{"formula": "Cu4MnCdSn2S8", "sg": "Amm2", "xc": "DFT (LDA)", "mean density of states in a window of roughly ±0.4 eV centred on E_F [states/eV per atom]": 0.161, "near-E_F spin polarization [%]": 8.41, "maximum local spin moment [Bohr magnetons]": 3.896, "formation energy referenced to the I-42m phases of Cu2MnSnS4 and Cu2CdSnS4 [meV per atom]": 4.862}
{"formula": "AlCu", "sg": "P-6m2", "case": "Li substituting for Cu, 1 in 18", "xc": "optB88-vdW", "remark": "doubtful", "mean density of states in a window of roughly ±0.4 eV centred on E_F [states/eV per atom]": 0.226}
{"formula": "HfMoS4", "sg": "P-6m2", "case": "neutral vacancy on the sulfur sublattice (V_S) (next to 3 Hf), 24-atom supercell", "xc": "PBE+D3(BJ)", "mean density of states in a window of roughly ±0.4 eV centred on E_F [states/eV per atom]": 0.269}
{"formula": "GeSiSn", "sg": "P3m1", "xc": "SCAN", "mean density of states in a window of roughly ±0.4 eV centred on E_F [states/eV per atom]": 0.062}
{"formula": "N3Ti2Zr", "sg": "P-3m1", "case": "neutral zirconium on the titanium site (Zr_Ti), 24-atom supercell", "xc": "DFT-PBEsol", "mean density of states in a window of roughly ±0.4 eV centred on E_F [states/eV per atom]": 0.369}
{"formula": "MoS2Te2W", "sg": "Pm", "case": "antimony dopant on a sulfur site (Sb_S) (site 4 of 4), with 12.5% antimony", "xc": "PBE+D3(BJ)", "mean density of states in a window of roughly ±0.4 eV centred on E_F [states/eV per atom]": 0.316}
{"formula": "LaOs4As12", "sg": "Im-3", "case": "neutral As vacancy, 34-atom cell", "xc": "DFT-PBE", "mean density of states in a window of roughly ±0.4 eV centred on E_F [states/eV per atom]": 0.227}
{"formula": "Ir2O8TiW", "sg": "Immm", "xc": "PBEsol+U", "mean density of states in a window of roughly ±0.4 eV centred on E_F [states/eV per atom]": 0.312}